Computed values

HSE predicts that a substitutional C impurity at the As site (C_As) in ordered AlSb0.75As0.25 (space group P-43m, cubic) (alloy with an ordered atomic arrangement) has a distance between C and its nearest neighbor Al in the 0 charge state of 2.03 Å, a C dopant offset from the lattice site at q = 0 of 0.02 Å, a distance between C and its nearest neighbor Al in the -1 charge state of 2.04 Å and a C dopant offset from the lattice site at q = -1 of 0.01 Å.